In3GaSe2S2 (space group P3m1), -3% biaxial strain in the (0001) plane by PET-MAD-S 1.6+D3(BJ) (machine-learned potential) -> energy difference ΔE with respect to the unstrained lattice 16.23 meV atom⁻¹, average in-plane stress (tensile positive) -3.481 GPa
wurtzite ZnS (space group P6<sub>3</sub>mc), [1-100] axis strained by +3%, remaining dimensions unchanged by PET-OMAD-S (machine-learned potential) -> energy difference ΔE with respect to the unstrained lattice 6.376 meV atom⁻¹, longitudinal stress in uniaxial tension (+) or compression (−) 3.512 GPa
monoclinic WO<sub>3</sub> (space group P2<sub>1</sub>/c), [100] axis strained by +2%, remaining dimensions unchanged by PET-OMAD-S (machine-learned potential) -> energy difference ΔE with respect to the unstrained lattice 3.353 meV atom⁻¹, longitudinal stress in uniaxial tension (+) or compression (−) 2.202 GPa
tetragonal Cu<sub>2</sub>InGaSe<sub>4</sub> (space group I-4), (100)-plane biaxial strain: +1.5% by PBEsol -> energy difference ΔE with respect to the unstrained lattice 2.127 meV atom⁻¹, average in-plane stress (tensile positive) 1.040 GPa
trigonal Ti<sub>3</sub>Ta<sub>3</sub>Al<sub>2</sub>C<sub>4</sub> (space group P3m1), (10-10)-plane biaxial strain: +1% by MACE-MPA-0 (machine-learned potential) -> energy difference ΔE with respect to the unstrained lattice 3.189 meV atom⁻¹, average in-plane stress (tensile positive) 3.914 GPa
orthorhombic Ge<sub>3</sub>Si<sub>5</sub> (space group Amm2), (001)-plane biaxial strain: +4.5% by Tersoff (force field) -> energy difference ΔE with respect to the unstrained lattice 36.55 meV atom⁻¹, average in-plane stress (tensile positive) 5.923 GPa
cubic Laves phase HfW<sub>2</sub>, uniaxial strain ε = +2% along [111] by PET-OMat-S (machine-learned potential) -> energy difference ΔE with respect to the unstrained lattice 5.589 meV atom⁻¹, longitudinal stress in uniaxial tension (+) or compression (−) 4.898 GPa
stibiocolumbite (SbNbO<sub>4</sub>), (001)-plane biaxial strain: +0.5% by PBEsol -> energy difference ΔE with respect to the unstrained lattice 0.346 meV atom⁻¹, average in-plane stress (tensile positive) 0.804 GPa
trigonal Nb<sub>3</sub>MoS<sub>7</sub>Se (space group P3m1), (0001)-plane biaxial strain: +1.5% by PBE+D3(BJ) -> energy difference ΔE with respect to the unstrained lattice 5.745 meV atom⁻¹, average in-plane stress (tensile positive) 3.449 GPa
trigonal TaNbWC<sub>3</sub> (space group P3m1), uniaxial strain ε = -1.5% along [0001] by PBEsol -> energy difference ΔE with respect to the unstrained lattice 3.201 meV atom⁻¹, longitudinal stress in uniaxial tension (+) or compression (−) -6.349 GPa
tetragonal Sr<sub>2</sub>SnTiO<sub>6</sub> (space group I4/m), ε<sub>biax</sub> = -1.5% in the (100) plane, all other strains zero by LDA -> energy difference ΔE with respect to the unstrained lattice 7.984 meV atom⁻¹, average in-plane stress (tensile positive) -7.232 GPa
alpha-LiAlO2 (space group R-3m), +1% biaxial strain in the (11-20) plane, other dimensions held by LDA -> energy difference ΔE with respect to the unstrained lattice 1.570 meV atom⁻¹, average in-plane stress (tensile positive) 3.761 GPa